Formula; Space group; System; Method; Remark; Result
Pu₂Ni₂Sn; P4/mbm; -; r2SCAN; not the ground state; "DOS within ~0.2 eV of EF 1.088 states/eV per atom; spin polarization around the Fermi energy 61.72 %; highest spin moment of any atom 4.731 μ_B"
Lu₂Zr₂O₇; C2/m; -; PBEsol; -; min. optical phonon freq. at Γ (imag. as negative) 59.81 cm⁻¹
Ba₂CrO₃F; P4/nmm; (100) facet, film thickness 3.9 Å; PET-OMat-S (machine-learned potential); -; surface formation energy 0.68 J m⁻²
Ba₂SrIn₂As₄; C2/m; (010) facet, film thickness 8.7 Å; PET-OMAD-S (machine-learned potential); -; surface formation energy 0.64 J m⁻²
RuNiCu₉Al; P3m1; neutral vacancy on the Cu sublattice (next to 8 Cu), 36 atoms per supercell; HSE06; -; DOS within ~0.4 eV of EF 0.366 states/eV per atom
Sc₆Te₂Se; C2/m; (010) facet, film thickness 5.7 Å; PET-MAD-S 1.6 (machine-learned potential); -; surface formation energy 1.13 J m⁻²
L11 PtCu; -; -; r2SCAN+SOC; -; DOS within ~0.4 eV of EF 0.479 states/eV per atom
YAu₆Al; C2/m; (010) facet, film thickness 4.3 Å; HSE06; doubtful: it includes the strain energy of another functional's geometry; surface formation energy 0.89 J m⁻²
NbV2S6; Cm; -; PET-OMat-S (machine-learned potential); doubtful: it includes the strain energy of another functional's geometry; formation energy -0.90 eV/atom
Cd₂ZnTe₃; Pm; -; LDA; -; "calculated widest band gap in the vicinity of the Fermi level 0.526 eV; calculated E_gap (HOMO-LUMO) 0.526 eV"
NiCu₃; P4/mmm; neutral O at an interstitial site, 32 atoms per supercell; PBEsol+DMFT; -; "largest lasting magnetic moment of any d shell in the paramagnetic regime 0.226 μ_B; max. instantaneous d moment 0.985 μ_B"
FeCo₃Ga₂; P4/mmm; (110) facet, film thickness 8.0 Å; SCAN+rVV10; -; "DOS within ~0.2 eV of EF 0.551 states/eV per atom; spin polarization around the Fermi energy -17.70 %; highest spin moment of any atom 3.081 μ_B"
SnPtSe₄; C2/m; freestanding sheet, thickness 1 layer; optB88-vdW; doubtful; average electron effective mass 0.77 m_e
Cr₂GaC MAX phase; -; Pb incorporated on the Ga sublattice, Pb doping level: 12.5%; r2SCAN; doubtful; total spin moment per cell 21.81 μ_B
RhCo₂Al₄; R-3m; (11-20) facet, film thickness 10.2 Å; r2SCAN; -; DOS within ~0.2 eV of EF 0.663 states/eV per atom
Au₃Sn₃Bi₂Sb; P1; -; MACE-MPA-0 (machine-learned potential); -; "speed of sound (shear waves, polycrystal) 0.920 km/s; θD from elastic constants 103.4 K"
TaCo2B4; Immm; (001) surface, 18.5 Å film; r2SCAN; -; surface formation energy 2.79 J m⁻²
Na₂PtTe₂; Cmc2₁; (100) facet, film thickness 7.8 Å; HSE12s; -; electron affinity (EA) 3.32 eV
SrGeN₂; P2₁/c; neutral vacancy on the Sr sublattice, 32 atoms per supercell; PBEsol; -; "calculated widest band gap in the vicinity of the Fermi level 2.272 eV; calculated E_gap (HOMO-LUMO) 0.000 eV"
LiSnPbCl5; P1; -; PBEsol; -; atomic volume 27.9 Å^3/atom
AgP₃O₈; C2/m; (110) facet, film thickness 8.2 Å; HISS; -; VBM depth below vacuum 8.17 eV
MgY8S4; C2/m; neutral C interstitial, 26-atom cell; HISS; -; DOS within ~0.4 eV of EF 0.478 states/eV per atom
Hf₂Zr₄Nb₂CN₇; C2/m; near pair; r2SCAN; -; minimum distance between the two carbon atoms 3.161 Å
K₂Sn₃Te₅; C2/m; -; r2SCAN; -; atomic volume 37.8 Å^3/atom